* trigonal BaZn2F6(10-10) surface [#162], outermost layer 2 F, subsurface Zn: r²SCAN E_surf 0.64 J m-2
* La5O2NS4 [C2/m], (201) surface, ending in S over N: r²SCAN E_surf 0.69 J m-2
* BaCu2Sb2 [I4/mmm], (001) surface, ending in half a plane of Ba over Sb: r²SCAN E_surf 0.67 J m-2
* kyanite-type Al2GeO5(100) surface, outermost layer O (out of AlO2), subsurface AlO (out of AlO2) and O: r²SCAN E_surf 1.75 J m-2
* PtSe2 [R-3m], (0001) surface, ending in Se over Pt, Se and Se: r2SCAN+rVV10 E_surf 0.19 J m-2
* monoclinic La3Ag2In4(001) surface [#12], outermost layer In, subsurface La: r²SCAN E_surf 0.78 J m-2
* anti-ThCr2Si2-type La2BiO2(001) surface, outermost layer half a plane of Bi, subsurface La: r²SCAN E_surf 0.99 J m-2
* monoclinic KCrV2O7(210) surface [#13], outermost layer O, subsurface O and O: r2SCAN+U E_surf 0.73 J m-2
* LaNi2In [Pmma], (001) surface, ending in In over La: r²SCAN E_surf 0.66 J m-2
* rhombohedral MnPSe3(10-11) surface [#148], outermost layer P, subsurface Se: r2SCAN+rVV10 E_surf 0.51 J m-2
* tetragonal LaMgNiSn2(001) surface [#129], outermost layer half a plane of Mg, subsurface Sn: r²SCAN E_surf 1.30 J m-2
* trigonal YAlSi2(10-11) surface [#164], outermost layer Si, subsurface Al: r²SCAN E_surf 0.86 J m-2
* monoclinic Y2PdAu(10-1) surface [#11], outermost layer Au, subsurface Y: r²SCAN E_surf 1.22 J m-2
* tetragonal SrS2(112) surface [#140], outermost layer half a plane of Sr2S2, subsurface S: r²SCAN E_surf 0.57 J m-2
* hexagonal BaZn3ScGaO7(10-10) surface [#186], outermost layer 2 O, subsurface BaZnScO: r²SCAN E_surf 1.26 J m-2
* tetragonal ordered Hf0.2Zr0.8C(110) surface [#139], outermost layer HfZr4C5, subsurface HfZr4C5: r²SCAN E_surf 1.74 J m-2
* monoclinic Pd(NO3)2(10-1) surface [#14], outermost layer half a plane of O, subsurface N, O, half a plane of O, half a plane of O, Pd, N, O, half a plane of O and 2 O: r2SCAN+rVV10 E_surf 0.35 J m-2
* orthorhombic Y3ZrN4(110) surface [#65], outermost layer half a plane of Y, subsurface 2 N: r²SCAN E_surf 2.29 J m-2
* orthorhombic SrMg2Ag(100) surface [#63], outermost layer SrMg2Ag, subsurface SrMg2Ag: r²SCAN E_surf 0.74 J m-2
* monoclinic SrB2S4(010) surface [#14], outermost layer S, subsurface B: r²SCAN E_surf 0.25 J m-2
* B1 ZnO(210) surface, outermost layer half a plane of ZnO, subsurface ZnO: r²SCAN E_surf 1.33 J m-2
* tetragonal Al2IrO6(110) surface [#136], outermost layer O (out of 3 O), subsurface 2 O (out of 3 O) and Al4Ir2O6: r²SCAN E_surf 1.00 J m-2
* orthorhombic Bi2Fe4O9(100) surface [#55], outermost layer Bi, subsurface FeO: r2SCAN+U E_surf 0.86 J m-2
* orthorhombic Ti4N(100) surface [#65], outermost layer Ti, subsurface Ti2N: r²SCAN E_surf 2.57 J m-2
* ZnBeSe2 [Pmc21], (010) surface, ending in Se over Be: r²SCAN E_surf 0.42 J m-2
* stoiberite (Cu5V2O10), (001)-oriented surface, outermost layer Cu, subsurface 2 O, CuO and CuVO: r²SCAN E_surf 0.39 J m-2
* orthorhombic LiSr2Si3(010) surface [#70], outermost layer Li (out of LiSi2), subsurface Si, 2 Si (out of LiSi2), 4 Sr, LiSi2, Si, Si, LiSi2 and 4 Sr: r²SCAN E_surf 0.94 J m-2
* weberite Na2NiCrF7(010) surface, outermost layer half a plane of NaNiF, subsurface 2 F: r2SCAN+U E_surf 0.85 J m-2
* tetragonal La3SnO2(101) surface [#139], outermost layer half a plane of Sn, subsurface La: r²SCAN E_surf 0.89 J m-2
* monazite LaPO4(010) surface, outermost layer O, subsurface O and LaPO: r²SCAN E_surf 0.63 J m-2
* orthorhombic Sr5Zr3F22(011) surface [#18], outermost layer 2 F, subsurface F and F: r²SCAN E_surf 0.52 J m-2
* orthorhombic PtSnS(010) surface [#29], outermost layer S, subsurface Pt: r²SCAN E_surf 0.63 J m-2